Calculated properties

Q: What does GGA-PBEsol give for ZrHfCs4I12 [R-3m, #166]?
A: The formation energy is -1.47 eV/atom.